Calculated properties

compound  space group  system  theory  result
Hg₂GeSiP₄  I4̄  -  r2SCAN+rVV10  largest principal value of the r2SCAN BTE lattice thermal conductivity tensor at 300 K 2.84 W m⁻¹ K⁻¹
ZnAlAsSe  Cc  temperature: 300  r2SCAN+rVV10  largest principal value of the r2SCAN BTE lattice thermal conductivity tensor at 300 K 12.59 W m⁻¹ K⁻¹; average lattice thermal conductivity κL at 300 K without isotope scattering (Boltzmann transport equation, r2SCAN) 11.61 W m⁻¹ K⁻¹; 4-phonon to total scattering rate ratio for heat-carrying modes (phonon BTE, r2SCAN, 300 K) 8.3 %; mean free path above which phonons carry half of the heat at 300 K (Boltzmann transport, r²SCAN) 219.0 nm; lattice thermal conductivity along the a axis at 300 K from the Boltzmann transport equation with r2SCAN 11.51 W m⁻¹ K⁻¹; r2SCAN lattice thermal conductivity κL in the b direction at 300 K from the phonon Boltzmann equation 10.30 W m⁻¹ K⁻¹
CdBeS₂  I4̄2d  -  DFT-r2SCAN  largest principal value of the r2SCAN BTE lattice thermal conductivity tensor at 300 K 9.90 W m⁻¹ K⁻¹
orthorhombic antiperovskite Ba₃GeO  -  -  DFT-r2SCAN  largest principal value of the r2SCAN BTE lattice thermal conductivity tensor at 300 K 1.15 W m⁻¹ K⁻¹